DFT results

| crystal | space group | system | method | result |
|---|---|---|---|---|
| Hg2Nb2O6Se | C2, monoclinic | gap: HSE06, wavelength: 589, thickness: 500 | r2SCAN | computed Kane energy at the minimum direct band gap 1.82 eV |
| Li2S2 | P63/mmc | - | r²SCAN+rVV10 | computed Kane energy at the minimum direct band gap 0.40 eV |
| Br2CdGa2Ge2Te2 | P-3m1, trigonal | - | r²SCAN+D4 | computed Kane energy at the minimum direct band gap 1.49 eV; computed absorption onset relative to the band gap 0.23 eV |
| TlI3 | C2/m | gap: HSE06, wavelength: 589, thickness: 500 | r²SCAN+rVV10 | computed Kane energy at the minimum direct band gap 0.00 eV |
| O13Rb2W3Y2 | C2/c, monoclinic | gap: HSE06, wavelength: 589, thickness: 500 | r2SCAN | computed Kane energy at the minimum direct band gap 0.01 eV |
| C2K2Pd | P-3m1, trigonal | - | r²SCAN+rVV10 | computed Kane energy at the minimum direct band gap 2.38 eV |
| double perovskite Ba2MoO6Zn | - | - | r2SCAN | computed Kane energy at the minimum direct band gap 0.00 eV |
| tetragonal F2Sn | - | - | r²SCAN+rVV10 | computed Kane energy at the minimum direct band gap 2.70 eV |
| Al2Li3Nb3O12 | R3, rhombohedral | gap: HSE06, wavelength: 589, thickness: 500 | r2SCAN | computed Kane energy at the minimum direct band gap 0.00 eV |
| Al4C7Si4 | R-3m, rhombohedral | - | r²SCAN+rVV10 | computed Kane energy at the minimum direct band gap 0.00 eV |
| Br4PdRb2 | P4/mmm, tetragonal | - | r²SCAN+rVV10 | computed Kane energy at the minimum direct band gap 0.00 eV |
| K2BaSnTe4 | I-42m | - | r²SCAN+rVV10 | computed Kane energy at the minimum direct band gap 0.00 eV; computed absorption onset relative to the band gap 0.75 eV |
| delafossite CuGaO2 | R-3m, rhombohedral | - | r²SCAN+rVV10 | computed Kane energy at the minimum direct band gap 0.00 eV |
| CaMgSi | P4/nmm, tetragonal | - | r2SCAN | computed Kane energy at the minimum direct band gap 0.00 eV |
| InOI | Pmmn | - | r²SCAN+rVV10 | computed Kane energy at the minimum direct band gap 0.78 eV |
| InNaSe2 | R-3m, rhombohedral | - | r²SCAN+rVV10 | computed Kane energy at the minimum direct band gap 0.00 eV |
| NbBO4 | I41/amd | - | r2SCAN | computed Kane energy at the minimum direct band gap 0.06 eV |
| C4F12Na13 | P4/mmm, tetragonal | - | r2SCAN | computed Kane energy at the minimum direct band gap 0.00 eV |
| CdCuI6Rb | P2, monoclinic | - | r²SCAN+rVV10 | computed Kane energy at the minimum direct band gap 2.77 eV |
| ordered K0.5Na0.5BeF3 | P1, triclinic | gap: HSE06, wavelength: 589, thickness: 500 | r²SCAN+rVV10 | computed Kane energy at the minimum direct band gap 0.23 eV |
| cotunnite-type Cl2Sn | - | - | r²SCAN+rVV10 | computed Kane energy at the minimum direct band gap 0.49 eV |
| Be(OH)F | Pmn21 | gap: G0W0, wavelength: 157, thickness: 500 | r2SCAN | computed Kane energy at the minimum direct band gap 1.34 eV |
| AgNbMoO6 | P21 | - | r2SCAN | computed Kane energy at the minimum direct band gap 0.11 eV |
| Ba2Ca2OP2 | I4/mmm, tetragonal | - | r2SCAN | computed Kane energy at the minimum direct band gap 2.11 eV |
| InSn8 | Imma | - | r²SCAN+rVV10 | computed Kane energy at the minimum direct band gap 0.98 eV |
| AgBr2Rb | Cmcm, orthorhombic | - | r²SCAN+rVV10 | computed Kane energy at the minimum direct band gap 1.06 eV |
| Ga2Se2Te | I4_1md, tetragonal | - | r²SCAN+rVV10 | computed Kane energy at the minimum direct band gap 0.15 eV; computed absorption onset relative to the band gap 0.31 eV |
| CuKS | Pnma, orthorhombic | - | r²SCAN+rVV10 | computed Kane energy at the minimum direct band gap 2.34 eV |
| Cs2CdI2Cl2 | I4/mmm | gap: HSE06, wavelength: 589, thickness: 500 | r²SCAN+rVV10 | computed Kane energy at the minimum direct band gap 0.58 eV |
| Ca2O6SiTi | Fm-3m, cubic | - | r2SCAN | computed Kane energy at the minimum direct band gap 0.00 eV |
| Bi2Cs2Sn | Ibam, orthorhombic | - | r²SCAN+rVV10 | computed Kane energy at the minimum direct band gap 0.31 eV; computed absorption onset relative to the band gap 0.24 eV |
| Nb2O6Sn | R3, rhombohedral | - | r2SCAN | computed Kane energy at the minimum direct band gap 0.04 eV |